Computed values

With PET-OMat-S (machine-learned potential), we obtain for Pb3Ge2S2Se3 in No. 160 (remark: without LO-TO splitting) a highest optical phonon frequency at Γ of 234 1/cm.